Calculated properties

- O5 Te1 Zn2 (space group C2/c): r2SCAN ε_∞ (r2SCAN) 4.13
- ordered Ga0.75Al0.25P (space group I-42m): r2SCAN ε_∞ (r2SCAN) 8.82
- Ca1 Ge7 P10 (space group P1): r2SCAN ε_∞ (r2SCAN) 11.75
- Ba2 Bi1 In1 S5 (space group Cmc2_1): r2SCAN ε_∞ (r2SCAN) 6.14
- Cu2 K2 Te4 Zr1 (space group Fmm2): r2SCAN ε_∞ (r2SCAN) 8.78
- Ga4 In2 O9 (space group C2/m): r2SCAN ε_∞ (r2SCAN) 3.86
- Cd2 Se1 Te2 Zn1 (space group Cmc2_1): r2SCAN ε_∞ (r2SCAN) 7.15
- Cs2 Mg2 Te3 (space group C2/m): r2SCAN ε_∞ (r2SCAN) 4.35
- S1 Sb2 Se2 (space group Pnma): r2SCAN ε_∞ (r2SCAN) 12.60
- C8 F12 Pt1 S4 (space group P2_1/c): r2SCAN ε_∞ (r2SCAN) 2.98
- BaZnS2 (space group Pnma): r2SCAN ε_∞ (r2SCAN) 5.28
- Ag1 Cu1 Si1 Te4 Zn1 (space group I-4): r2SCAN ε_∞ (r2SCAN) 10.72
- scheelite-type calcium tungsten oxide: r2SCAN ε_∞ (r2SCAN) 3.62; vs measured: electronic permittivity = 3.5 (single crystal, along c)
- Ag2 Be1 S4 Sn1 (space group I-42m): r2SCAN ε_∞ (r2SCAN) 6.69
- ordered In0.875Al0.125P (space group F-43m): r2SCAN ε_∞ (r2SCAN) 9.20
- Ba2Y2Zn8O13 (space group Cm): r2SCAN ε_∞ (r2SCAN) 3.92
- Au2 O7 Se2 (space group Pba2): r2SCAN ε_∞ (r2SCAN) 5.09
- monoclinic silver(I) carbonate: r2SCAN ε_∞ (r2SCAN) 4.23
- Cd3ZnSe4 (space group P-43m): r2SCAN ε_∞ (r2SCAN) 6.53
- ordered Hg0.25Zn0.75S (space group Pmn2_1): r2SCAN ε_∞ (r2SCAN) 6.01
- Be1 P4 Si2 Zn1 (space group I-4): r2SCAN ε_∞ (r2SCAN) 9.12
- Mg5 O6 Zn1 (space group C2/m): r2SCAN ε_∞ (r2SCAN) 3.23
- wurtz-stannite Ag2CdSiS4: r2SCAN ε_∞ (r2SCAN) 5.76
- Bi1 O1 S1 (space group I4/mmm): r2SCAN ε_∞ (r2SCAN) 8.90